DFT results

1. amorphous-phase InGaZnO4, In atom (neighbours O at 2.10, 2.13, 2.16, 2.17 and 2.47 Å; nearest metal Ga at 2.96 Å; 2.15 Å from the defect) with the most spin in its sphere at an O vacancy with one H 2.9 Å away (charge 0; as H on metal; the missing O was bonded to 3 In and 1 Ga; the metals nearest to the vacant site are In at 1.8 Å, In at 2.2 Å, Ga at 2.2 Å, In at 3.4 Å and In at 3.6 Å): HSE06 on r²SCAN geometries (remark: not checked against measurements; a learned potential made the glass; it may ionize in a larger cell; this method's Ga and In couplings were 30 to 70% too small in two measured radicals; the isotropic part lacks core polarization; this form is never the stable one in HSE06) isotropic ¹¹⁵In hyperfine coupling 1970 MHz, principal ¹¹⁵In hyperfine value (smallest in size) 1914 MHz, principal ¹¹⁵In hyperfine value (middle in size) 1919 MHz, principal ¹¹⁵In hyperfine value (largest in size) 2078 MHz